Calculated properties

r2SCAN meta-GGA run on Mg2ZnInGa (P21/m) finished: unscreened plasma energy of free electrons = 5.42 eV, least unscreened plasma energy over polarisations = 4.64 eV, lowest plasmon = 12.12 eV, plasmonic quality −ε1/ε2 at 633 nm = 0.67, sunlight absorbed by an opaque piece = 26 %, daylight through a 10 nm film = 13 %
r2SCAN meta-GGA run on Hf-Cu-Ga compound HfCuGa2 (Cmcm) finished: unscreened plasma energy of free electrons = 3.87 eV, least unscreened plasma energy over polarisations = 3.61 eV, lowest plasmon = 14.90 eV, sunlight absorbed by an opaque piece = 46 %, daylight through a 10 nm film = 24 %, width of hyperbolic range = 0.00 eV
r2SCAN meta-GGA run on Ag-Au-Al compound Ag2Au8Al3 (Cmmm) finished: unscreened plasma energy of free electrons = 6.31 eV, least unscreened plasma energy over polarisations = 5.63 eV, plasmonic quality −ε1/ε2 at 633 nm = 1.7, sunlight absorbed by an opaque piece = 22 %, daylight through a 10 nm film = 33 %, width of hyperbolic range = 0.00 eV
r2SCAN meta-GGA run on Y-Mg-Pt-Ag compound Y3Mg3Pt2Ag (P-62m) finished: unscreened plasma energy of free electrons = 3.75 eV, least unscreened plasma energy over polarisations = 2.97 eV, lowest plasmon = 12.15 eV, plasmonic quality −ε1/ε2 at 633 nm = 0.27, sunlight absorbed by an opaque piece = 35 %, daylight through a 10 nm film = 27 %
r2SCAN meta-GGA run on Rh-Pb compound RhPb2 (I4/mcm) finished: unscreened plasma energy of free electrons = 4.53 eV, least unscreened plasma energy over polarisations = 3.78 eV, plasmonic quality −ε1/ε2 at 633 nm = 0.34, sunlight absorbed by an opaque piece = 35 %, daylight through a 10 nm film = 21 %, mean interband ε2 from 800 to 2500 nm = 54
r2SCAN+rVV10 run on InSn4Se5 (indium tin selenide) (Immm) finished: unscreened plasma energy of free electrons = 2.55 eV, least unscreened plasma energy over polarisations = 2.37 eV, lowest plasmon = 15.33 eV, interband onset = 0.35 eV, sunlight absorbed by an opaque piece = 44 %, daylight through a 10 nm film = 12 %
r2SCAN meta-GGA run on Mn-Fe-Zn-Ga compound MnFeZnGa (I-4m2) finished: unscreened plasma energy of free electrons = 5.66 eV, least unscreened plasma energy over polarisations = 5.26 eV, lowest plasmon = 16.07 eV, plasmonic quality −ε1/ε2 at 633 nm = 0.05, sunlight absorbed by an opaque piece = 41 %, daylight through a 10 nm film = 27 %
r2SCAN meta-GGA run on Ti-Ta-Mn-Co compound TiTaMnCo (P4mm) finished: unscreened plasma energy of free electrons = 4.14 eV, least unscreened plasma energy over polarisations = 4.02 eV, lowest plasmon = 17.06 eV, sunlight absorbed by an opaque piece = 46 %, daylight through a 10 nm film = 14 %, width of hyperbolic range = 0.00 eV
r2SCAN+rVV10 run on La4PTe3 (Cmmm) finished: unscreened plasma energy of free electrons = 2.79 eV, least unscreened plasma energy over polarisations = 2.54 eV, lowest plasmon = 10.47 eV, sunlight absorbed by an opaque piece = 60 %, daylight through a 10 nm film = 71 %, width of hyperbolic range = 0.00 eV
r2SCAN meta-GGA run on La-Y-Ni-Sn compound LaYNi4Sn2 (P-6m2) finished: unscreened plasma energy of free electrons = 4.69 eV, least unscreened plasma energy over polarisations = 3.73 eV, lowest plasmon = 13.15 eV, plasmonic quality −ε1/ε2 at 633 nm = 0.14, sunlight absorbed by an opaque piece = 44 %, daylight through a 10 nm film = 36 %
r2SCAN+rVV10 run on Ni2SnTe3 (nickel tin telluride) (P-3m1) finished: unscreened plasma energy of free electrons = 3.97 eV, least unscreened plasma energy over polarisations = 3.33 eV, lowest plasmon = 17.55 eV, plasmonic quality −ε1/ε2 at 633 nm = 0.46, sunlight absorbed by an opaque piece = 35 %, daylight through a 10 nm film = 25 %
r2SCAN+rVV10 run on Rb2TlSb2 (C2/m) finished: unscreened plasma energy of free electrons = 1.95 eV, least unscreened plasma energy over polarisations = 1.34 eV, lowest plasmon = 10.41 eV, sunlight absorbed by an opaque piece = 67 %, daylight through a 10 nm film = 49 %, width of hyperbolic range = 0.00 eV